Simulation summary

1. clean Si-Co-Si trilayer-terminated CoSi₂(111), surface Co atom (bonded to 7 Si, and to Co of the adsorbate; 0.7 Å below the adsorbate-free surface's top heavy atom) beside reacted Co(CO)3(NO) (split into C2CoNO3 (on Co and Si) and CO (on Co)), surface concentration Γ = 0.91 nm⁻²: PBEsol ΔSCF on r2SCAN+rVV10 geometries (remark: its lab check passed, but had no case like this; other products may be lower) E_B(Co 2p3/2) − E_B(substrate Co 2p3/2) -0.22 eV
2. adsorbate-free Co (0001) facet, surface Co atom (bonded to 9 Co, and to S of the adsorbate; 0.1 Å above the adsorbate-free surface's top heavy atom) beside reacted H2S (split into S (on Co) and 2 × H (on Co)), surface concentration Γ = 1.19 nm⁻²: r2SCAN ΔSCF on r2SCAN+rVV10 geometries (remark: other products may be lower; about the mean of a spin-split line) E_B(Co 2p3/2) − E_B(substrate Co 2p3/2) -0.02 eV, Co 2p3/2 CLS in the initial-state approximation, relative to the substrate peak -0.01 eV, Co 2p3/2 XPS shift due to final-state effects, measured from the substrate's own peak -0.01 eV